{"compound": "hydroxylated β-Ga2O3(010), with 5.8 terminal OH and 5.8 bridging OH per nm²", "system": "Ga atom (in CH3Ga; bonded to C, and to 4 O of the surface) of the adsorbed product of the step O-H* + O-GaMe2* → (O)2GaMe* + CH4 (earlier: GaMe3 binds at O-H and loses Me as CH4), coverage 0.73 per nm²", "method": "r²SCAN ΔSCF on r²SCAN+rVV10 geometries", "remark": "its lab check passed, but had no case like this; its calibration, in a metal, may not carry over; the product may have lower forms", "Ga 2p3/2 binding energy (referenced to the vacuum level of the adsorbate-free surface, calibrated to one measured line) [eV]": 1122.15}